crystal; case; functional; length of the new H-P bond in the product [Å]
otherwise clean GaP(001) with the (2×4) mixed-dimer reconstruction; "reaction C2H5* → H* + C2H4(g) (β-hydride elimination; the group's β H atom goes to a surface P atom that is bonded to its site) at the two atoms of one dimer (Ga-C2H5 and bare P), 2.36 nm² cell"; r2SCAN+rVV10; 1.41